HfGe3O8 (space group P-1, no. 2), P-1 ordering, 46% unlike pairs by DFT (r2SCAN) -> calculated band gap 3.2 eV
ZrSn2S4Se2 (space group Cm), +2.4% uniaxial strain along [010], other dimensions held by DFT (LDA) -> hole mass (harmonic mean over directions) 0.882 m_e